Simulation summary

Task: estimate the PBEsol (partly with r2SCAN force constants) + T-matrix and Boltzmann transport result for $\mathrm{Se_{O}}$ in bixbyite In$_{2}$O$_{3}$ (space group Ia$\bar{3}$, #206) (charge +4, Se relaxed off the site, like an interstitial beside a vacancy, no free-carrier scattering, 1e20 defects/cm³) (remark: the same calculation in r2SCAN missed its lab check on dopants that give free carriers; the defect's scattering is probably a little low).
Answer: 200 K lattice thermal conductivity 9.68 W m⁻¹ K⁻¹, 400 K lattice thermal conductivity 5.76 W m⁻¹ K⁻¹ and 600 K lattice thermal conductivity 4.35 W m⁻¹ K⁻¹

Q: What does HSE06 (partly with r2SCAN force constants) + T-matrix and Boltzmann transport give for $\mathrm{Ni_{i}}$ in corundum-type Ga$_{2}$O$_{3}$ (charge +2, 2 unpaired electrons, no free-carrier scattering, 1e20 defects/cm³, averaged over directions) (remark: the same calculation in r2SCAN missed its lab check on dopants that give free carriers; the defect's scattering is probably a little low; leaves out scattering by the defect's spin or reorientation)?
A: The 200 K lattice thermal conductivity is 18.2 W m⁻¹ K⁻¹, the 400 K lattice thermal conductivity is 9.16 W m⁻¹ K⁻¹ and the 600 K lattice thermal conductivity is 6.31 W m⁻¹ K⁻¹.

Q: What does r2SCAN + T-matrix and Boltzmann transport give for interstitial Zn in BN (space group F-43m) (neutral, 1e20 defects/cm³) (remark: this method missed its lab check)?
A: The 200 K lattice thermal conductivity is 316 W m⁻¹ K⁻¹, the 400 K lattice thermal conductivity is 200 W m⁻¹ K⁻¹ and the 600 K lattice thermal conductivity is 181 W m⁻¹ K⁻¹.

Q: What does r2SCAN + T-matrix and Boltzmann transport give for $\mathrm{Cr_{C}}$ in 3C-SiC (charge +2, 2 unpaired electrons, Cr relaxed off the site, like an interstitial beside a vacancy, no free-carrier scattering, 1e20 defects/cm³) (remark: this method missed its lab check on dopants that give free carriers; the defect's scattering is probably a little low; leaves out scattering by the defect's spin or reorientation; may not be converged in the phonon mesh; rough, as a distortion around the defect is nearly unstable; the force constants are rough)?
A: The 200 K lattice thermal conductivity is 180 W m⁻¹ K⁻¹, the 400 K lattice thermal conductivity is 119 W m⁻¹ K⁻¹ and the 600 K lattice thermal conductivity is 92.2 W m⁻¹ K⁻¹.

Task: estimate the HSE06 (partly with r2SCAN force constants) + T-matrix and Boltzmann transport result for $\mathrm{Al_{i}}$ in ZnInGaO$_{4}$ (space group R3m, #160) (ordered model, charge +3, no free-carrier scattering, 1e20 defects/cm³, averaged over directions) (remark: the same calculation in r2SCAN missed its lab check on dopants that give free carriers; the defect's scattering is probably a little low; the real, disordered material conducts heat much less well).
Answer: 200 K lattice thermal conductivity 22.1 W m⁻¹ K⁻¹, 400 K lattice thermal conductivity 11.6 W m⁻¹ K⁻¹ and 600 K lattice thermal conductivity 8.08 W m⁻¹ K⁻¹

Q: What does HSE06 (partly with r2SCAN force constants) + T-matrix and Boltzmann transport give for interstitial Cu in rutile SnO2 (space group P42/mnm) (charge +2, 1 unpaired electron, no free-carrier scattering, 1e20 defects/cm³, averaged over directions) (remark: the same calculation in r2SCAN missed its lab check on dopants that give free carriers; the defect's scattering is probably a little low; leaves out scattering by the defect's spin or reorientation)?
A: The 200 K lattice thermal conductivity is 41.9 W m⁻¹ K⁻¹, the 400 K lattice thermal conductivity is 23.3 W m⁻¹ K⁻¹ and the 600 K lattice thermal conductivity is 16.3 W m⁻¹ K⁻¹.

Q: What does r2SCAN + T-matrix and Boltzmann transport give for $\mathrm{W_{C}}$ in diamond (C) (charge -1, 1 unpaired electron, no free-carrier scattering, 1e20 defects/cm³) (remark: this method missed its lab check on dopants that give free carriers; leaves out scattering by the defect's spin or reorientation; rough, as its electronic state depends on the k-points; the force constants are rough)?
A: The 200 K lattice thermal conductivity is 413 W m⁻¹ K⁻¹, the 400 K lattice thermal conductivity is 376 W m⁻¹ K⁻¹ and the 600 K lattice thermal conductivity is 357 W m⁻¹ K⁻¹.

Task: estimate the HSE06 (partly with r2SCAN force constants) + T-matrix and Boltzmann transport result for V on Si's site in β-Si3N4 (space group P63/m) (charge +1, no free-carrier scattering, 1e20 defects/cm³, averaged over directions) (remark: the same calculation in r2SCAN missed its lab check on dopants that give free carriers; the defect's scattering is probably a little low; this method makes the pure crystal's conductivity far too high).
Answer: 200 K lattice thermal conductivity 188 W m⁻¹ K⁻¹, 400 K lattice thermal conductivity 93.8 W m⁻¹ K⁻¹ and 600 K lattice thermal conductivity 63.0 W m⁻¹ K⁻¹

Q: What does HSE06 (partly with r2SCAN force constants) + T-matrix and Boltzmann transport give for $\mathrm{Zr_{Mg}}$ in MgO (charge +1, 1 unpaired electron, no free-carrier scattering, 1e20 defects/cm³) (remark: the same calculation in r2SCAN missed its lab check on dopants that give free carriers; the defect's scattering is probably a little low; leaves out scattering by the defect's spin or reorientation)?
A: The 200 K lattice thermal conductivity is 57.8 W m⁻¹ K⁻¹, the 400 K lattice thermal conductivity is 30.7 W m⁻¹ K⁻¹ and the 600 K lattice thermal conductivity is 20.5 W m⁻¹ K⁻¹.

Task: estimate the HSE06 (partly with r2SCAN force constants) + T-matrix and Boltzmann transport result for S on Si's site in diamond cubic Si (space group Fd-3m) (neutral, 1e20 defects/cm³) (remark: the same calculation in r2SCAN missed its lab check; rough, as its electronic state depends on the k-points; the force constants are rough).
Answer: 200 K lattice thermal conductivity 82.6 W m⁻¹ K⁻¹, 400 K lattice thermal conductivity 49.8 W m⁻¹ K⁻¹ and 600 K lattice thermal conductivity 36.8 W m⁻¹ K⁻¹

Q: What does r2SCAN + T-matrix and Boltzmann transport give for $\mathrm{Ta_{Ga}}$ in GaSb (neutral, 2 unpaired electrons, 1e20 defects/cm³) (remark: this method missed its lab check; leaves out scattering by the defect's spin or reorientation)?
A: The 200 K lattice thermal conductivity is 25.6 W m⁻¹ K⁻¹, the 400 K lattice thermal conductivity is 14.9 W m⁻¹ K⁻¹ and the 600 K lattice thermal conductivity is 10.5 W m⁻¹ K⁻¹.

Task: estimate the HSE06 (partly with r2SCAN force constants) + T-matrix and Boltzmann transport result for $\mathrm{Pt_{i}}$ in GaAs (neutral, 1e20 defects/cm³) (remark: the same calculation in r2SCAN missed its lab check; rough, as an atom is too loosely held to be harmonic).
Answer: 200 K lattice thermal conductivity 22.8 W m⁻¹ K⁻¹, 400 K lattice thermal conductivity 15.0 W m⁻¹ K⁻¹ and 600 K lattice thermal conductivity 11.3 W m⁻¹ K⁻¹

Q: What does PBEsol (partly with r2SCAN force constants) + T-matrix and Boltzmann transport give for $\mathrm{Rh_{Si}}$ in zinc-blende Ge$_{0.5}$Si$_{0.5}$ (ordered model, neutral, 1 unpaired electron, 1e20 defects/cm³) (remark: the same calculation in r2SCAN missed its lab check; leaves out scattering by the defect's spin or reorientation; rough, as its electronic state depends on the k-points; the real, disordered material conducts heat much less well)?
A: The 200 K lattice thermal conductivity is 36.0 W m⁻¹ K⁻¹, the 400 K lattice thermal conductivity is 23.0 W m⁻¹ K⁻¹ and the 600 K lattice thermal conductivity is 17.7 W m⁻¹ K⁻¹.

Q: What does PBEsol (partly with r2SCAN force constants) + T-matrix and Boltzmann transport give for $\mathrm{Rh_{Zn}}$ in ZnO (neutral, 3 unpaired electrons, 1e20 defects/cm³, averaged over directions) (remark: the same calculation in r2SCAN missed its lab check; leaves out scattering by the defect's spin or reorientation)?
A: The 200 K lattice thermal conductivity is 40.6 W m⁻¹ K⁻¹, the 400 K lattice thermal conductivity is 21.7 W m⁻¹ K⁻¹ and the 600 K lattice thermal conductivity is 14.3 W m⁻¹ K⁻¹.

Q: What does r2SCAN + T-matrix and Boltzmann transport give for $\mathrm{Mg_{i}}$ in monoclinic HfO$_{2}$ (space group P2$_{1}$/c, #14) (charge +2, no free-carrier scattering, 1e20 defects/cm³, averaged over directions) (remark: this method missed its lab check on dopants that give free carriers; the defect's scattering is probably a little low; the host's anharmonic force constants fit less well than usual)?
A: The 200 K lattice thermal conductivity is 15.7 W m⁻¹ K⁻¹, the 400 K lattice thermal conductivity is 8.22 W m⁻¹ K⁻¹ and the 600 K lattice thermal conductivity is 5.77 W m⁻¹ K⁻¹.

Q: What does r2SCAN + T-matrix and Boltzmann transport give for $\mathrm{Cu_{i}}$ in alpha-Al$_{2}$O$_{3}$ (space group R$\bar{3}$c, #167) (charge +2, 1 unpaired electron, no free-carrier scattering, 1e20 defects/cm³, averaged over directions) (remark: this method missed its lab check on dopants that give free carriers; the defect's scattering is probably a little low; leaves out scattering by the defect's spin or reorientation)?
A: The 200 K lattice thermal conductivity is 34.0 W m⁻¹ K⁻¹, the 400 K lattice thermal conductivity is 18.6 W m⁻¹ K⁻¹ and the 600 K lattice thermal conductivity is 13.4 W m⁻¹ K⁻¹.

Task: estimate the PBEsol (partly with r2SCAN force constants) + T-matrix and Boltzmann transport result for interstitial O in wurtzite InN (space group P63mc) (charge +1, 1 unpaired electron, no free-carrier scattering, 1e20 defects/cm³, averaged over directions) (remark: the same calculation in r2SCAN missed its lab check on dopants that give free carriers; the defect's scattering is probably a little low; leaves out scattering by the defect's spin or reorientation; from a small supercell, whose images affect the defect strongly; the host's gap nearly or wholly closes in this functional; rough, as an atom is too loosely held to be harmonic).
Answer: 200 K lattice thermal conductivity 67.3 W m⁻¹ K⁻¹, 400 K lattice thermal conductivity 39.1 W m⁻¹ K⁻¹ and 600 K lattice thermal conductivity 27.9 W m⁻¹ K⁻¹